## chalcopyrite BeSnAs2 [I-42d], +1% uniaxial strain along [110]
DFT-r2SCAN results
E_strained − E_unstrained: 0.828 meV per atom
axial stress under uniaxial loading (tensile positive): 1.188 GPa

## hexagonal YLa [P-6m2, #187], (0001) in-plane biaxial strain of +2.4%
PET-OMAD-S (machine-learned potential) results
E_strained − E_unstrained: 5.567 meV per atom
average in-plane normal stress (+ tensile, − compressive): 1.147 GPa

## trigonal ordered Ge0.75Si0.25 [P3m1, #156], -1.2% uniaxial strain parallel to [1-100]
PET-OMAD-S (machine-learned potential) results
E_strained − E_unstrained: 1.110 meV per atom
axial stress under uniaxial loading (tensile positive): -1.363 GPa

## WSe2, sheet, +6% uniaxial strain in its plane, at right angles to a shortest lattice vector
DFT-PBEsol results
E_strained − E_unstrained: 40.39 meV per atom
uniaxial stress (tension positive): 6.698 N/m

## In3P2As [I-4m2], +0.8% biaxial strain in the (100) plane
GFN1-xTB (tight binding) results
E_strained − E_unstrained: 1.036 meV per atom
average in-plane normal stress (+ tensile, − compressive): 0.784 GPa

## orthorhombic Al6Ir2Pt [Pmmm, #47], (001) in-plane biaxial strain of -1%
PET-OMAD-S (machine-learned potential) results
E_strained − E_unstrained: 3.932 meV per atom
average in-plane normal stress (+ tensile, − compressive): -3.811 GPa

## tetragonal Zn2Mn3Cr3C2 [P-4m2, #115], (110) in-plane biaxial strain of -0.75%
SevenNet-0 (machine-learned potential) results
E_strained − E_unstrained: 0.815 meV per atom
average in-plane normal stress (+ tensile, − compressive): -1.516 GPa

## orthorhombic strontium zirconium trioxide (SrZrO3) [Imma, #74], (001) in-plane biaxial strain of -1.6%
PET-OMat-S+D3(BJ) (machine-learned potential) results
E_strained − E_unstrained: 6.283 meV per atom
average in-plane normal stress (+ tensile, − compressive): -4.614 GPa

## rock-salt yttrium(III) nitride [Fm-3m, #225], -1.6% uniaxial strain parallel to [110]
DFT-PBEsol results
E_strained − E_unstrained: 3.750 meV per atom
axial stress under uniaxial loading (tensile positive): -5.059 GPa

## orthorhombic ditantalum pentoxide (Ta2O5) [Pmm2, #25], (001) in-plane biaxial strain of -2%
DFT-PBE results
E_strained − E_unstrained: 11.90 meV per atom
average in-plane normal stress (+ tensile, − compressive): -7.238 GPa

## monoclinic WZn6TeN8 [Pm, #6], +2.4% axial strain along [001] at fixed cross-section
DFT-PBE results
E_strained − E_unstrained: 5.092 meV per atom
axial stress under uniaxial loading (tensile positive): 5.186 GPa

## Li3Ni3AgO8 [R-3m], +2% biaxial strain in the (0001) plane
SevenNet-l3i5 (machine-learned potential) results
E_strained − E_unstrained: 4.548 meV per atom
average in-plane normal stress (+ tensile, − compressive): 3.597 GPa

## monoclinic PtIrGeSi [Pm, #6], (001) in-plane biaxial strain of +1.2%
PET-OMAD-S (machine-learned potential) results
E_strained − E_unstrained: 3.998 meV per atom
average in-plane normal stress (+ tensile, − compressive): 3.461 GPa

## monoclinic Ag4NaBr5 [C2/m, #12], (001) biaxial strain, ε_∥ = +2.4%, ε_⊥ = 0
DFT-PBE results
E_strained − E_unstrained: 5.758 meV per atom
average in-plane normal stress (+ tensile, − compressive): 1.488 GPa

## trigonal Sn2K2AsSb [P3m1, #156], -2% uniaxial strain parallel to [1-100]
DFT-PBE results
E_strained − E_unstrained: 1.759 meV per atom
axial stress under uniaxial loading (tensile positive): -0.788 GPa

## trigonal ordered Sn0.25Si0.75 [P3m1, #156], (0001) in-plane biaxial strain of -1.6%
PET-OMAD-S (machine-learned potential) results
E_strained − E_unstrained: 5.831 meV per atom
average in-plane normal stress (+ tensile, − compressive): -2.658 GPa